Compound & Space group & Functional & Remark & Result \\
\hline
ordered NbSe0.5S1.5 & Cm & rVV10 & doubtful: the cell and its end members may not have kept one structure & E_mix (ref. NbSe2 and NbS2, both R3m) -1.827 meV per atom \\
CsKPdICl3 & Pm & r2SCAN & - & highest Γ-point phonon frequency of the simulation cell 314.4 cm-1; E_mix (ref. CsKPdCl4 and CsKPdI4, both Pmmm) 1.908 meV per atom \\